Calculated properties

hydroxylated HfO$_{2}$ (monoclinic) (-111), 2.3 terminal + 2.3 bridging OH/nm^2, reaction Mo(CO)6 → Mo(CO)5* + CO (neutral ligand's displacement), 1.31 nm² cell by HSE06-D3(BJ)//r2SCAN+rVV10 (remark: not checked against measurements) → E(separated products) − E(separated reactants) -0.19 eV, pre-desorption reaction energy, from separated reactants to adsorbed products -0.56 eV, product desorption energy 0.37 eV
acid dissociation [ZnCl(H$_{2}$O)$_{5}$]⁺ ⇌ [ZnCl(OH)(H$_{2}$O)$_{2}$] + 2 H$_{2}$O + H⁺ in water by r2SCAN-D4/SMD//B3LYP-D4 with 12 explicit outer waters (remark: the same calculation in ωB97M-V/SMD missed its lab check; the method's mean absolute error on like measurements is 2.6 log units) → pK_a at 25 °C 4.9
the gas-phase reaction Sb(NMe2)3 + HF → SbF(NMe2)2 + HNMe2 by r2SCAN-D4//PBE0-D3(BJ) (remark: not checked against measurements) → ΔH$_{rxn}$ at 298 K -76.0 kJ mol⁻¹
Ti(NMe2)4 adsorbed on a free monolayer of MoS2, with one top S in 16 missing, coverage 0.72 per nm², intact by r2SCAN+rVV10 (remark: the gap nearly closes, so it's sensitive to the cell and method) → net QTAIM charge of the adsorbate 0.07 e, VL shift upon adsorption -0.38 eV
zinc-blende InAs [F-43m], F on As's site, charge +2, F relaxed off the site, no free-carrier scattering, 1e20 defects/cm³ by PBEsol (partly with r2SCAN force constants) + T-matrix and Boltzmann transport (remark: the same calculation in r2SCAN missed its lab check on dopants that give free carriers; the defect's scattering is probably a little low; the host's gap nearly or wholly closes in this functional; rough, as a distortion around the defect is nearly unstable) → phonon thermal conductivity degradation (T = 300 K) 66 %, additional thermal resistivity at 300 K 92 m K/kW
bare Cu(111), RuO4 adsorbed on a full inhibitor layer of 2,2,6,6-tetramethyl-3,5-heptanedione (enol) (bound by Hthd → C11H19O2* + ½ H2; 1.3 per nm²), less one molecule per cell,, 1.48 nm² cell by r2SCAN+rVV10 (remark: a better pose may have been missed; the inhibitors move aside, over an unknown barrier) → minimum O(molecule)–Cu(surface) distance 1.97 Å, z(Ru, precursor) − z(top heavy atom, undisturbed layer) -2.7 Å, net Bader charge of the adsorbed molecule -2.06 e
nitrogen vacancy point defect sitting on the 180° wall between polar domains, wall plane (21-30), in AlN with the wurtzite (B4) structure, an IDB* with a kink every 2½ cells, whose step moves those kinks, charge +1, one defect per 123 Å² of wall by r2SCAN+rVV10 (remark: not checked against measurements; uncorrected for its images' field, which can attract the wall) → migration barrier for the domain-wall step through the defect, easier direction 0.902 eV, ΔE‡ of the domain-wall step through the defect, harder direction 0.905 eV, largest overall uphill energy for the domain wall to get past the defect, easier of the two directions 1.754 eV, overall migration barrier of the domain wall past the defect in the harder direction 1.754 eV
Zn replacing one Sn atom in isolated 1L puckered SnSe by r2SCAN+rVV10 + SOC (remark: such values missed their lab check) → (0/2-) CTL above the VBM 1.44 eV, (0/2-) CTL below the CBM -0.14 eV, (0/-2) transition level referenced to vacuum -3.20 eV
N2O adsorbed on bare θ-TaN(0001), ending in Ta, coverage 1.12 per nm², reacted: split into N2 (on Ta) and O (on Ta), 1 N-O bond opened by r2SCAN+rVV10 (remark: this method missed its lab check; the surface is metastable, as it has a lower form; other products may be lower) → adsorption energy of the reacted state relative to the gas-phase molecule (negative if exothermic) -9.17 eV
the gas-phase ligand exchange TiCpCl3 + Al(CH3)3 → Ti(CH3)CpCl2 + Al(CH3)2Cl by r2SCAN-D4//ωB97X-D3(BJ) (remark: not checked against measurements) → enthalpy of the singlet transition state for step 1 of 2 relative to the separated reactants at 298 K -4.9 kJ mol⁻¹
isolated neutral Au–Bi diatomic system, lowest electronic state found, relative to the separate atoms by scalar-relativistic MP2 (remark: not checked against measurements; lacks spin-orbit coupling, which matters here) → pair interaction energy at an interatomic distance of 1.2 Å 172.4 eV, pair interaction energy at an interatomic distance of 1.3 Å 112.3 eV, pair interaction energy at an interatomic distance of 1.4 Å 72.01 eV, pair interaction energy at an interatomic distance of 1.5 Å 45.58 eV, pair interaction energy at an interatomic distance of 1.6 Å 28.35 eV, pair interaction energy at an interatomic distance of 1.8 Å 9.798 eV
the gas-phase reaction Ga(NEt2)3 → GaH(NEt2)2 + EtN=CHMe by ωB97M(2)//PBE0-D3(BJ) (remark: not checked against measurements) → ΔH$_{rxn}$ at 298 K 91.6 kJ mol⁻¹
isolated neutral Si–Sn diatomic system, lowest electronic state found, classical scattering by the repulsive part of the potential, by centre-of-mass energy by scalar-relativistic CCSD(T) (remark: not checked against measurements) → momentum transfer cross-section σ$_{mt}$ at a collision energy of 100 eV 3.86 Å², momentum transfer cross-section σ$_{mt}$ at a collision energy of 300 eV 2.35 Å², momentum transfer cross-section σ$_{mt}$ at a collision energy of 1000 eV 1.23 Å²
NH_ads → H_ads + N_ads on Mo$_{5}$Si$_{3}$(110), Si-terminated by optB88-vdW//rev-vdW-DF2 (remark: the same calculation in rev-vdW-DF2 missed its lab check) → transition-state energy relative to the adsorbed reactant 1.59 eV
wurtzite AlN with Zn on 2.08% of the cation sites and O on 2.08% of the anion sites, stress-free, one quasi-random Al47ZnN47O cell, lowest unconstrained path found for polarization reversal in 48 formula units by PBEsol (remark: not checked against measurements) → energy barrier for polarization reversal 89.6 meV per formula unit
InP [F-43m], intrinsic SF on (111), with 10×10²⁰ free electrons per cm³ by r²SCAN (remark: not checked against measurements) → fault energy per unit area 21.7 mJ/m²
O_i defect in amorphous In-Ga-Zn oxide, cation ratio In:Ga:Zn = 2:1:1, at a site where it rests at charge 0 as a peroxide ion, with O bonded to Ga at 2.01 Å, In at 2.18 Å, and O bonded to In at 2.20 Å, In at 2.21 Å, In at 2.60 Å, Fermi level at the conduction band minimum, against ½O2 by DD-PBE0 (remark: a learned potential made the glass; not checked against measurements, and a related check on crystals missed; one site in one model) → formation energy at charge 0 0.96 eV, formation energy at charge -2 -1.02 eV
diamond-cubic Ge [Fd-3m], Si on Ge's site next to Sn on Ge's site, at the measured lattice, charge 0, atom: Ge with 3 Ge at 2.44 Å and 1 Sn at 2.58 Å, 2.6 Å from the defect by r²SCAN → ground-state partial charge on germanium from Bader analysis -0.10 e, Bader charge difference Δq of Ge (defective minus pristine crystal) -0.10 e
Si$_{2}$V [P6$_{2}$22], random vacancies on the Si sublattice, 5.8 per 100 lattice sites, or 9% of the Si sites by r2SCAN on PBEsol geometries → approx. V share of PDOS(E$_{F}$) 92 %, approx. Si share of PDOS(E$_{F}$) 8 %
Si0.5Ge0.5(100)-(2×1), with one H on each dimer atom versus amorphous SiO2 with 4.1 OH per nm², initial uptake of AsH3 with no inhibitor, precursor at 10 Pa by transition-state theory on optB88-vdW//r2SCAN+rVV10 (no better than guessing on published processes) (remark: r2SCAN+rVV10 missed its lab check on sticking probabilities; first steps on ideal surfaces, not a film's selectivity; one patch of a glass that a learned potential made; the limits are for a further step that takes 1 s or no time; the slab has a lower form; this approach missed its lab check on selectivity) → lower bound on log₁₀ of the uptake rate on H-passivated SiGe relative to that on SiO$_{2}$ (T = 400 °C) 3.1, lower bound on log₁₀ of the uptake rate on H-passivated SiGe relative to that on SiO$_{2}$ (T = 500 °C) 2.7, lower bound on log₁₀ of the uptake rate on H-passivated SiGe relative to that on SiO$_{2}$ (T = 600 °C) 2.4, upper bound on the base-10 logarithm of the ratio of the uptake rate on hydrogen-passivated SiGe to that on SiO$_{2}$ at 400 °C 5.0, upper bound on the base-10 logarithm of the ratio of the uptake rate on hydrogen-passivated SiGe to that on SiO$_{2}$ at 500 °C 4.4, upper bound on the base-10 logarithm of the ratio of the uptake rate on hydrogen-passivated SiGe to that on SiO$_{2}$ at 600 °C 3.9
dissociative attachment of a free electron to PtOBr (gas phase, products PtBr⁻ and O) by CCSD(T)//ωB97X-D3(BJ) (remark: not checked against measurements; some of this molecule's thresholds have a large triples correction; includes a large, rough spin-orbit shift; a ground state's spin is unsure) → thermochemical threshold E$_{th}$(0 K) 1.57 eV
amorphous Al$_{2}$O$_{3}$ bearing 7.2 OH groups per square nanometer, C atom (bonded to H and 2 N) of intact adsorbed imidazole, coverage 0.90 per nm² by HSE06 ΔSCF on r2SCAN+rVV10 geometries (remark: not checked against measurements; one small patch, and a learned potential made the glass; the surface is metastable, as it has a lower form) → core-level C 1s binding-energy shift (relative to C bonded to H and 2 N in gaseous imidazole) 0.63 eV
the aqueous cleavage of the Si-O bond of Si(OH)2-O in the ring Si(OH)2O(SiH2O)3 (a cluster model of SiO2) by HF2⁻, 3 further explicit waters, etchant at 1 mol/L, associative path by LC-ωPBE-D3(BJ)/SMD//B3LYP-D4 (remark: this method missed its lab check) → Δ‡G at 25 °C (greatest increase from the reactants or any preceding local minimum) 49.8 kJ mol⁻¹, per-bond log10 TST rate (rate in s⁻¹) for 1 M etchant at T = 25 °C 4.1
AlPt [P2$_{1}$3], freestanding 1.71 nm thick membrane with (100) surface orientation, made, 14 atomic layers, both faces Al/Pt-terminated and cut 0.92 Å above the next Al/Pt layer by RPBE on rescaled r2SCAN geometries (remark: not checked against measurements) → energy per atom relative to the bulk crystal at 0 K 0.134 eV per atom, excess energy normalized by the nominal surface area at 0 K 1.23 J/m²
the gas-phase dissociation SiF2ClBr → SiF2Cl + Br by PBE0-D3(BJ)//ωB97X-D3(BJ) (remark: not checked against measurements) → bond strength (BDE, 0 K) 4.06 eV
aqueous reaction with reactants SiH$_{2}$(NH$_{2}$)(NHSiH$_{3}$) and H$_{3}$PO$_{4}$ and products P(O)(OH)$_{2}$(OSiH$_{2}$NH$_{2}$) and SiH$_{3}$(NH$_{2}$), undissociated molecules at 1 mol/L in pure water, no explicit solvent by r2SCAN-D4/SMD//B3LYP-D4 (remark: checked against only a few measurements) → Gibbs free energy change for the reaction at 25 °C -46.4 kJ mol⁻¹
wurtzite AlN alloyed with Gd at 33.3% of the cation sites, (0001) film at 0% biaxial strain, one quasi-random Al32Gd16N48 cell by r²SCAN (remark: not checked against measurements) → unit-cell edge length a 3.356 Å, lattice parameter c 5.247 Å
gas-phase reaction [HfH4]2 → 2 HfH4 by a collision-limit estimate on CCSD(T)//PBE0-D3(BJ) (remark: not checked against measurements) → log10 of an upper bound on the high-pressure rate constant in s⁻¹ at 200 °C -2.1, log10 of an upper bound on the high-pressure rate constant in s⁻¹ at 300 °C 1.0, log10 of an upper bound on the high-pressure rate constant in s⁻¹ at 400 °C 3.2
beta-Si3N4 [P63/m], Ge on N's site, charge -1, on the N site with 3 Si at 1.73 to 1.74 Å, atom: N with 3 Si at 1.69 to 1.77 Å, 2.8 Å from the defect by HSE06 ΔSCF on r2SCAN geometries (remark: such values missed their lab check) → N 1s core-level shift relative to the same site in the perfect crystal -1.09 eV, N 1s core-level binding energy shift relative to the average over N sites in the perfect crystal -0.99 eV
one Bi atom on free-standing monolayer 1H-MoS2 with one S vacancy in the upper face, where it lands from below by r2SCAN+rVV10 (remark: this method missed its lab check) → z − z$_{mid}$, with z$_{mid}$ the mid-plane of the sheet -4.08 Å
amorphous In-Ga oxide (In:Ga = 1:2), O atom (bonded to 3 In and 1 Ga; 3.63 Å from the defect) at interstitial H (charge +1; as a hydroxyl; nearest metals Ga at 2.4 Å, Ga at 2.5 Å, In at 2.6 Å, In at 2.9 Å and In at 3.1 Å) by LAK on r2SCAN geometries (remark: such values missed their lab check; a learned potential made the glass) → C_Q (e²qQ/h) of ¹⁷O 2.61 MHz
InGaZnO$_{4}$ with an amorphous structure, Zn atom (neighbours O at 1.88, 1.98 and 2.06 Å; H at 1.71 Å; nearest metal Ga at 2.81 Å; 1.71 Å from the defect) at an O vacancy holding one H (charge +1; as H on metal; the missing O was bonded to 1 Ga and 2 Zn; nearest metals Zn at 1.9 Å, Zn at 2.1 Å, Ga at 2.1 Å, Zn at 2.8 Å and In at 3.3 Å) by LAK ΔSCF on r2SCAN geometries (remark: not checked against measurements; a learned potential made the glass; includes a lasting rearrangement of the glass; without the cell's charged background, about 0.2 eV higher per unit of positive charge) → core-electron binding energy shift ΔCEBE of Zn 2p from the Zn mean in the defect-free film 0.38 eV